Computed values

When an O vacancy with added H and OH near the interface of SiO2 on Si(001) (model 3) (a-SiO2 side of interface 1, d = 0.4 Å) is calculated with r2SCAN (remark: one site in one model; a lower structure may be missing; its depth differs with its charge; not checked against measurements), the binding energy (positive if bound) relative to a free H atom and a free OH radical (charge +2 before and after) is 7.88 eV, the binding energy (positive if bound) relative to a free H atom and a free OH radical (charge 0 before and after) is 6.74 eV, the binding energy (positive if bound) relative to a free H atom and a free OH radical (Fermi level at the VBM of Si) is 6.74 eV, the binding energy (positive if bound) relative to a free H atom and a free OH radical (Fermi level at mid-gap of Si) is 6.74 eV and the binding energy (positive if bound) relative to a free H atom and a free OH radical (Fermi level at the CBM of Si) is 6.74 eV.

When an α-In2Se3-type monolayer of Al2Se2Te (Se-Al-Te-Al-Se from the bottom) (uniform polarization reversal at fixed lattice) is calculated with r2SCAN (remark: not checked against measurements), the switching barrier is 80.20 meV per 5-atom cell.

We ran HSE06 ΔSCF on r2SCAN geometries on C on O's site next to Mg on Hf's site in monoclinic HfO2 in P21/c (charge -2, on the O site with 3 Hf at 2.04 to 2.14 Å, atom: Mg with 6 O at 2.02 to 2.30 Å, part of the defect) (remark: such values missed their lab check, which had only other elements; the frozen core may make Mg's shifts 10 to 20% too large) and found that its Mg 2p core-level shift with respect to Mg_Hf in the -2 charge state is 0.19 eV.

When an O atom (bonded to 4 Zn; to 3 Zn without the defect; 3.58 Å from the defect) at interstitial H (charge +1; as a hydroxyl; nearest metals Ga at 2.4 Å, Zn at 2.5 Å, Zn at 2.6 Å, Ga at 2.7 Å and Ga at 3.0 Å) in amorphous Ga-Zn oxide (Ga:Zn = 2:1) is calculated with HSE06 on r2SCAN geometries (remark: such values missed their lab check; a learned potential made the glass; includes a lasting rearrangement of the glass), the ¹⁷O quadrupolar coupling constant C_Q is 2.53 MHz.

When acetic acid adsorbed on Ge(111), with one Cl on each top Ge atom (coverage 0.80 per nm², intact) is calculated with r2SCAN+rVV10, the net charge of the adsorbed species by Bader partitioning is 0.00 e and the adsorption-induced vacuum level shift is -0.08 eV.

When the vacancy-Al pair (v_O–Al_Si) in ZrSiO4 in I4_1/amd (charge +2, spin 1/2, about C1 symmetry, nucleus: Zr with 8 O at 2.10 to 2.28 Å, 2.24 Å from the atom with the most spin) is calculated with r2SCAN on HSE06 geometries (remark: the isotropic part lacks core polarization; in a test radical the isotropic part was over 25% off the all-electron value), the axial hyperfine parameter b of ⁹¹Zr (defined by A∥ = a + 2b) is 0.18 MHz.

When the etch step *NH2 + *NH → *N + NH3(g) (NH3 forming from NH2 and a neighbouring NH; once the site has reacted with 3 HCl) on clean (001) facet of β-Mo2N (surface area of 1.44 nm² per cell) is calculated with rev-vdW-DF2//r2SCAN+rVV10 (remark: not checked against measurements; its electronic state is in doubt; r2SCAN+rVV10's magnetism here may be an artefact; the initial surface may have a lower form; the surface is metastable, as it has a lower form), the barrier height is 1.76 eV and the reverse reaction barrier with the products still adsorbed is 1.62 eV.

We ran r2SCAN on vacancy-mediated Sc diffusion in HfN in Fm-3m (Hf-substitutional, in a pair with V_Hf, rich limits at Δμ_i = 0 or zero vacancy formation energy, whichever is reached first, without other compounds) (remark: this method missed its lab check; diffusion in real samples may be far faster) and found that its activation energy of diffusion with equilibrium vacancies, Hf-rich is 5.60 eV and its activation energy of diffusion with equilibrium vacancies, N-rich is 4.71 eV.

We ran DD-RSH-CAM on Mn on In's site in InAl3P4 in P-43m (an ordered alloy) (remark: a charge may not be stable; this method missed its lab check on levels) and found that its no-phonon line energy for electron trapping by the defect in charge state 0 is 2.14 eV, its d_FC (electron capture, initial charge state 0) is 0.17 eV, its mean energy of the phonons coupled to electron capture by a center of charge 0 is 38 meV, its lower bound on the Huang–Rhys factor S for electron capture in charge state 0 is 4.6, its classical barrier for electron capture by multiphonon emission at a center of charge 0 is 5.64 eV and its emission peak energy for radiative electron capture in charge state 0 is 1.97 eV.

When CH3NCH adsorbed on Al-terminated D023-ZrAl3(110) is calculated with RPBE//rev-vdW-DF2 (remark: the same calculation in rev-vdW-DF2 missed its lab check), the ΔE_f (vs. CH4(g), NH3(g), H2(g)) is 2.42 eV.

When an O atom (bonded to 3 In and 1 Zn; 1.65 Å from the defect) at interstitial H (charge -1; as a hydroxyl; nearest metals In at 2.4 Å, In at 2.5 Å, Zn at 2.6 Å, In at 2.7 Å and In at 2.8 Å) in amorphous In-Zn oxide (In:Zn = 2:1) is calculated with r2SCAN (remark: not checked against measurements; a learned potential made the glass; it may ionize in a larger cell; metals trap two of the electrons, and in HSE06 such forms are almost never as stable as charge +1; includes a lasting rearrangement of the glass; without the cell's charged background, about 0.2 eV higher per unit of positive charge; with the core hole its sign may differ), the initial-state contribution to the O 1s binding energy shift from the average over O atoms in the defect-free film is 0.01 eV and the initial-state ΔBE(O 1s) vs. the same atom without the defect is 0.05 eV.

When a free-standing 0.46 nm diameter [0001] nanowire of Re in P63/mmc (5 atoms per repeat) is calculated with r2SCAN (remark: the relaxation wasn't fully converged; magnetic here, unlike the bulk, perhaps spuriously; a lower magnetic state may have been missed), the maximum magnetic moment per atomic site is 0.53 μ_B, the lowest site magnetic moment (largest moment taken as positive) is -0.50 μ_B and the signed sum of atomic magnetic moments in the 5-atom cell is 0.81 μ_B.

We ran HSE06 on Y substituting for Zr in HfZrO4 in Pc (polar orthorhombic phase, Hf and Zr in alternate (001) planes, charge +1, spin 1, about C1 symmetry, nucleus: Y with 8 O at 2.14 to 3.04 Å, part of the defect, 2.38 Å from the atom with the most spin) (remark: a lower, rearranged state exists; the isotropic part lacks core polarization) and found that its ⁸⁹Y hyperfine A-tensor eigenvalue of smallest magnitude is 1.65 MHz, its yttrium-89 principal hyperfine coupling of intermediate magnitude is 2.55 MHz and its yttrium-89 principal hyperfine coupling of greatest magnitude is 2.75 MHz.

We ran HSE06 on r2SCAN geometries on an O atom (bonded to 3 In and 1 Zn; 3.97 Å from the defect) at an O vacancy with one H 2.3 Å away (charge -1; as H on metal; the missing O was bonded to 1 In, 1 Ga and 1 Zn; the metals nearest to the vacant site are Ga at 1.6 Å, In at 1.8 Å, Zn at 2.6 Å, Zn at 2.9 Å and Ga at 3.4 Å) in a-InGaZnO (In:Ga:Zn = 2:1:1) (remark: such values missed their lab check; a learned potential made the glass; metals trap two of the electrons, and in HSE06 such forms are almost never as stable as charge +1) and found that its ¹⁷O quadrupolar coupling constant C_Q is -1.66 MHz.

We ran r2SCAN+rVV10 on a Zr atom (in Cl3Zr; bonded to 3 Cl, and to N of the surface) of the adsorbed product of the step ZrCl4 → ZrCl3* + Cl* on clean (100) surface of TiN (θ = 0.86 nm⁻²) (remark: the product may have lower forms) and found that its shortest Zr–Cl bond length is 2.41 Å, its distance from Zr to its farthest bonded Cl neighbor is 2.44 Å, its Zr–N(surf) bond length is 2.08 Å and its vertical distance above the highest heavy atom of the adsorbate-free surface is 2.2 Å.

We ran ωB97X-D3(BJ) on the transition state of the gas-phase protolysis VCl4 + HI → VCl3I + HCl (doublet path) and found that its length of the breaking V–Cl bond is 2.35 Å, its Mayer bond order of the scissile vanadium–chlorine bond is 0.70, its length of the breaking H–I bond is 1.94 Å, its Mayer bond order of the scissile hydrogen–iodine bond is 0.41, its length of the developing vanadium–iodine bond is 2.77 Å and its Mayer bond order (MBO) of the V–I bond being formed is 0.73.